Calculated properties

1. ordered Cs0.5K1.5AgAs [Pm]: HSE06 hybrid DFT bulk modulus B_0 20 GPa
2. SrPb2F6 [Immm]: SevenNet-0 (machine-learned potential) bulk modulus B_0 61 GPa